cobalt solute at the Σ11[1-10](113) symmetrical tilt grain boundary in face-centered cubic rhodium, energetically preferred site, 0.84 nm² of boundary area per solute atom by r²SCAN -> nearest Rh neighbour distance from the Co solute 2.48 Å, Bader charge of the cobalt solute 0.49 e, Hirshfeld magnetic moment on the Co solute atom 2.14 μ_B, V_Voronoi of the Co solute 13.7 Å^3